Calculated properties

formula; space group; functional; volume per atom [Å³/atom]
C4Cr3Li2O18Sc3; #2; r2SCAN; 10.3
LaYMgO4 (lanthanum yttrium magnesium oxide); #62; r2SCAN; 15.5